First-principles data

compound, symmetry, system, method, result
RbKCa2F6, #225, +1% uniaxial strain along [001], HSE06@PBE, computed min. direct gap 8.524 eV
CoNi3GeSi3, #6, -, r2SCAN, d_min(Ge–first shell) 2.333 Å; maximum distance from Ge to its first-shell neighbors 2.653 Å